When a Zn atom (bonded to 4 O at 1.91 to 2.07 Å) in non-crystalline InGaZnO4 formed by cooling at 270 kelvin per picosecond (defect-free, quenched sample 6) is calculated with LAK on r2SCAN geometries (remark: such values missed their lab check; a learned potential made the glass), the ⁶⁷Zn quadrupole coupling C_Q (eQV_zz/h) is -15.1 MHz.